Simulation summary

Q: What does DFT-r2SCAN give for ZrFeAs (space group Pnma, #62)?
A: The volume is 16 Å³/atom.

Task: estimate the r²SCAN+rVV10 result for Rb2Se3 (space group Cmc2_1, #36) (gap: G0W0, wavelength: 480, thickness: 500).
Answer: calculated Kane energy of the transition across the least direct gap 0.23 eV

Task: estimate the r²SCAN+U+rVV10 result for Ca2Mn3O8 (space group C2/m, #12).
Answer: calculated band gap 2.0 eV

Task: estimate the r²SCAN+U result for Ba2Co4O7 (space group Imm2, #44).
Answer: formation energy -1.7 eV/atom

Q: What does DFT-r2SCAN give for Ba2Pd2Sn (space group Fdd2, #43)?
A: The formation energy is -0.8 eV/atom.

Task: estimate the DFT-PBE result for BeSO4 (space group Pc).
Answer: density 2.37 g/cm³, energy above competing phases 4 meV/atom and cohesive energy 5.02 eV/atom
Experiment gives BeSO4 (tetragonal, I-4) a density of 2.443 g/cm³ (298 K).

Task: estimate the DFT-r2SCAN result for MgIr4Zn3 (space group P4/mmm, #123).
Answer: volume 14 Å³/atom

Task: estimate the DFT-r2SCAN result for Tc3AlC (space group Pm-3m, #221).
Answer: volume 13 Å³/atom

Task: estimate the DFT-r2SCAN result for CaPt2Ge2 (space group P4/nmm, #129).
Answer: density 10.13 g/cm³, cohesive energy 5.04 eV/atom and states at Fermi level 0.47 per eV per atom

Task: estimate the r²SCAN+rVV10 result for InBr (space group Cmcm, #63).
Answer: density 5.20 g/cm³, energy above competing phases -19 meV/atom and cohesive energy 2.81 eV/atom
Measurements on InBr (Cmcm) find a density of 4.98 g/cm³.

Task: estimate the DFT-HSE06 result for Na3WBr6 (space group R-3).
Answer: calculated band gap 3.1 eV

Q: What does DFT-r2SCAN give for Na(NH3)H (space group Cc, #9)?
A: The volume is 10 Å³/atom.

Q: What does r²SCAN+U+rVV10 give for CsVF4 (space group P4/mmm, #123)?
A: The largest atomic moment is 1.50 μB, the magnetisation is 0.00 T and the lead of parallel spins over the best other order is -21 meV per magnetic atom.

Task: estimate the DFT-HSE06 result for CaGeO3 (space group R-3, #148).
Answer: calculated band gap 5.8 eV

Q: What does DFT-PBE give for Li2CuAs (space group F-43m)?
A: The density is 4.71 g/cm³ and the cohesive energy is 2.91 eV/atom.

Task: estimate the HSEsol result for BaCaO2 (space group P6_3/mmc, #194).
Answer: net magnetic moment 0.0 μB/atom